Calculated properties

Li2MoO4 (Fd-3m, cubic), (110) surface
functional: r2SCAN+U+rVV10
surface energy γ: 0.73 J m-2

Ti5Al11 (C2/m, monoclinic), (11-1) surface
functional: r2SCAN
surface energy γ: 1.39 J m-2

ordered Sn0.025Ge0.625Si0.35 (P-4, tetragonal), (201) surface
functional: r2SCAN
remark: may be polar
surface energy γ: 1.34 J m-2

Ta2NbRu (Fm-3m, cubic), (111) surface
functional: r2SCAN
surface energy γ: 3.11 J m-2

TiTa4N3 (R-3m, rhombohedral), (01-18) surface
functional: r2SCAN
surface energy γ: 1.89 J m-2

Y2AgGa (Fm-3m, cubic), (331) surface
functional: r2SCAN
surface energy γ: 1.20 J m-2

Pt2CuIn (P4/mmm, tetragonal), (212) surface
functional: r2SCAN
surface energy γ: 1.47 J m-2

Nb2WB2 (P4/mbm, tetragonal), (201) surface
functional: r2SCAN
surface energy γ: 3.23 J m-2

CuGeO3 (Pmmn), (301) surface
functional: r2SCAN+U+rVV10
remark: perhaps lowered by a distortion
surface energy γ: 0.31 J m-2

alpha′-P4Se3 (Pnma, orthorhombic), (010) surface
functional: r2SCAN+rVV10
surface energy γ: 0.14 J m-2

MnAu5In (Cm, monoclinic), (112) surface
functional: r2SCAN
surface energy γ: 0.77 J m-2

Ta7WSi16 (F222, orthorhombic), (011) surface
functional: r2SCAN
surface energy γ: 2.24 J m-2

Tl3VO4 (Imm2, orthorhombic), (011) surface
functional: r2SCAN
remark: perhaps lowered by a distortion
surface energy γ: 0.35 J m-2

W2Mo2C3 (Pmn21, orthorhombic), (103) surface
functional: r2SCAN
surface energy γ: 3.44 J m-2

K2Y2Se3 (R-3m, rhombohedral), (0001) surface
functional: r2SCAN+rVV10
surface energy γ: 0.25 J m-2

MgSc8In22TcS48 (R3, rhombohedral), (0001) surface
functional: r2SCAN
surface energy γ: 0.28 J m-2

Na2MoTe4O12 (C2/c), (110) surface, another cut
functional: r2SCAN
surface energy γ: 0.33 J m-2

Hf2ZrOs3Ir3Al3 (P3m1, trigonal), (10-13) surface
functional: r2SCAN
remark: may be polar
surface energy γ: 2.80 J m-2

In8Ga16AsN23 (Pm, monoclinic), (11-1) surface
functional: r2SCAN
surface energy γ: 1.51 J m-2

Mg2HgTe3 (Cmc21), (100) surface
functional: r2SCAN+rVV10
surface energy γ: 0.32 J m-2

BiAuO3 (Pbcm, orthorhombic), (100) surface
functional: r2SCAN
surface energy γ: 0.44 J m-2

MgAl2SnN4 (Pmn21, orthorhombic), (210) surface
functional: r2SCAN
surface energy γ: 1.96 J m-2

Bi3HfGeTa11O36 (P1, triclinic), (10-1) surface
functional: r2SCAN
surface energy γ: 0.79 J m-2

Ba2V2O7 (P-1, triclinic), (100) surface
functional: r2SCAN
surface energy γ: 0.46 J m-2

Be3TaN3 (P63/mmc, hexagonal), (10-10) surface
functional: r2SCAN
surface energy γ: 1.99 J m-2

LiNiF6 (R-3, rhombohedral), (10-10) surface
functional: r2SCAN+U+rVV10
remark: perhaps lowered by a distortion
surface energy γ: 0.35 J m-2

Hg4BeSe5 (I-4, tetragonal), (210) surface
functional: r2SCAN+rVV10
surface energy γ: 0.36 J m-2

BaSb3 (C2/m, monoclinic), (100) surface
functional: r2SCAN+rVV10
surface energy γ: 0.57 J m-2

CuAu (Pmma), (001) surface
functional: r2SCAN
surface energy γ: 1.06 J m-2

ordered CuSe0.5S0.5 (Pna21, orthorhombic), (012) surface
functional: r2SCAN
surface energy γ: 0.47 J m-2

Cd21PtSe22 (P-1, triclinic), (210) surface
functional: r2SCAN
surface energy γ: 0.38 J m-2

TiMo3C4 (P-3m1, trigonal), (01-13) surface
functional: r2SCAN
surface energy γ: 2.20 J m-2